First-principles data

DFT (r2SCAN) run on BaZnOS (space group Cmcm) finished: share of O p in the valence edge = 27 %
DFT (r2SCAN) run on NiCs₂O₂ (space group I4/mmm) finished: share of O p in the valence edge = 32 %
DFT (r2SCAN) run on hexagonal lanthanum oxysulfide finished: share of O p in the valence edge = 11 %
r2SCAN+rVV10 run on ZnSrOSe (space group P6₃mc) finished: share of O p in the valence edge = 13 %
DFT (r2SCAN) run on spinel manganese dioxide finished: share of O p in the valence edge = 71 %
DFT (r2SCAN) run on GaLaOSe₂ (space group Pca2₁) finished: share of O p in the valence edge = 11 %
DFT (r2SCAN) run on tetragonal lanthanum iron arsenide oxide finished: share of O p in the valence edge = 1 %
DFT (r2SCAN) run on BiBaO₂Cl (space group Cmcm) finished: share of O p in the valence edge = 66 %
DFT (r2SCAN) run on Ba₄B₂ON₄ (space group C2/m) finished: share of O p in the valence edge = 0.0 %
DFT (r2SCAN) run on PbCu2O2 (space group C2/c) finished: share of O p in the valence edge = 21 %, share of Cu d in the valence edge = 64 %
DFT (r2SCAN) run on Cu₂Cs₄O₃ (space group Cc) finished: share of O p in the valence edge = 45 %, share of Cu d in the valence edge = 48 %
DFT (r2SCAN) run on Ba₂OSe (space group R3̄m) finished: share of O p in the valence edge = 10 %